BEEF-vdW gives Zr3CuAuIn (Pmma) (2 + 2 superlattice) a heat of formation of -0.3 eV atom⁻¹.

PBEsol predicts that ordered Zn0.5Cd0.5TiO3 (R3) (m/n superlattice, m = 1, n = 1) has a heat of formation of -2.3 eV atom⁻¹.

rMS-RPBEl predicts that B11 TiAu (P4/nmm) (remark: doubtful: it includes the strain energy of another functional's geometry) has a heat of formation of -0.5 eV atom⁻¹.

PET-MAD-S 1.6 (machine-learned potential) predicts that ordered Sc2ZnSe0.5S0.5 (C2/m) (m/n superlattice, m = 2, n = 2) has a heat of formation of -1.2 eV atom⁻¹.

mBEEF predicts that EuLiTeF (P4/nmm) (remark: doubtful: it includes the strain energy of another functional's geometry) has a heat of formation of -2.4 eV atom⁻¹.

r²SCAN predicts that Mg2YSiGe (Cmmm) (1 + 1 superlattice) has a heat of formation of -0.5 eV atom⁻¹.

AM05 predicts that rutile tin dioxide (remark: doubtful: it includes the strain energy of another functional's geometry) has a heat of formation of -1.5 eV atom⁻¹. Experiment gives it a formation enthalpy of -580.7 kJ/mol (tetragonal, 298 K).

PBEsol predicts that K2Au4AsP (C2) (3 + 3 superlattice) has a heat of formation of -0.3 eV atom⁻¹.

SevenNet-l3i5 (machine-learned potential) gives ordered PtIn0.5Ga0.5Si (P-4m2) (m/n superlattice, m = 1, n = 1) a heat of formation of -0.5 eV atom⁻¹.

LDA predicts that ZrNbGa (P4/nmm) (remark: doubtful: it includes the strain energy of another functional's geometry) has a heat of formation of -0.5 eV atom⁻¹.

r²SCAN predicts that HfTiIr (Imma) has a heat of formation of -0.9 eV atom⁻¹.

HSE06 gives Ti2WAl2Ga (C2/m) a heat of formation of -0.3 eV atom⁻¹.